With PBEsol + Landauer transport, we obtain for the F interstitial at the (011) twin boundary of MnP-type NiSi (with 3.01 solute atoms per square nanometre) (remark: the same calculation in r2SCAN missed its lab check on pure metals' clean boundaries; may not be converged) an increase in resistance-area product over the clean boundary of 1.02 fΩ m², a specific resistance of 2.80 fΩ m², a ⟨R⟩, average electron reflection probability of 61.5 % and an areal Landauer conductance of 0.2194 ×10¹⁵ S/m².
Calculations on Fe at the Hf position in monoclinic HfO2 (space group P2_1/c, monoclinic) (charge state -1, 5 unpaired electrons, free-carrier scattering neglected, defect concentration 1 × 10²⁰ cm⁻³, directionally averaged) with r²SCAN + T-matrix and Boltzmann transport (remark: this method missed its lab check on dopants that give free carriers; leaves out scattering by the defect's spin or reorientation; the host's anharmonic force constants fit less well than usual) yield a lattice thermal conductivity κL at 300 K in the mass-only approximation for defect scattering of 12.4 W m⁻¹ K⁻¹.
Calculations on Ta at the Σ5 (001) twist grain boundary in fcc Rh (one solute atom per 0.72 nm²) with DFT-r2SCAN (remark: this method missed its lab check) yield an E_seg,min (from a bulk Rh substitutional site, negative if bound) of -0.19 eV.
Calculations on MoSi2 (space group I4/mmm) (C11b structure, in shear on (110) along [1-11], other stresses relaxed) with DFT-r2SCAN yield a separation of the neighboring silicon atoms pulled apart most when sheared to 0% strain of 2.628 Å, a separation of the neighboring silicon atoms pulled apart most when sheared to 1.4% strain of 2.644 Å, a separation of the neighboring silicon atoms pulled apart most when sheared to 3.5% strain of 2.670 Å, a separation of the neighboring silicon atoms pulled apart most when sheared to 7% strain of 2.719 Å, a separation of the neighboring silicon atoms pulled apart most when sheared to 10.5% strain of 2.769 Å and a separation of the neighboring silicon atoms pulled apart most when sheared to 14% strain of 2.823 Å.